{"formula": "AgP2SbSe6", "sg": "C2", "xc": "PBE+D3(BJ)", "remark": "doubtful", "me* [m₀]": 0.51}
{"formula": "GaAlP2", "sg": "P-4m2", "case": "ε_biax = +0.5% in the (001) plane", "xc": "revPBE", "remark": "doubtful", "me* [m₀]": 0.20}
{"formula": "ZnSnO2", "sg": "P4mm", "xc": "PBE+D3(BJ)", "remark": "doubtful", "me* [m₀]": 0.32}
{"formula": "Ag2In2GeS6", "sg": "Cc", "case": "+2.25% [010]/[001] shear strain", "xc": "DFT-LDA", "me* [m₀]": 0.16}
{"formula": "SnSi7C8", "sg": "P3m1", "xc": "DFT (PBE)", "me* [m₀]": 0.39}
{"formula": "Sr2SeSO2", "sg": "Cc", "xc": "DFT (PBEsol)", "me* [m₀]": 0.74}
{"formula": "CdZnTe2", "sg": "R3m", "case": "ε_biax = -2% in the (0001) plane", "xc": "DFT-LDA", "me* [m₀]": 0.07}
{"formula": "In2As3Al3N8", "sg": "Pm", "xc": "DFT (PBE)", "me* [m₀]": 0.46}
{"formula": "YSc2Ga2N5", "sg": "Imm2", "case": "uniaxial [001] strain of +1.6%", "xc": "DFT-LDA", "me* [m₀]": 0.30}
{"formula": "Li2NbAsO6", "sg": "R3", "case": "+3% uniaxial strain along [0001], other dimensions held", "xc": "DFT (PBEsol)", "me* [m₀]": 1.05}
{"formula": "Sn2GeSiN4", "sg": "Pmc21", "xc": "DFT-LDA", "me* [m₀]": 0.29}
{"formula": "SiGe", "sg": "Pmm2", "case": "+3% biaxial strain in the (001) plane, other dimensions held", "xc": "DFT-LDA", "remark": "doubtful: the gap is so narrow that the bands may be inverted", "me* [m₀]": 0.26}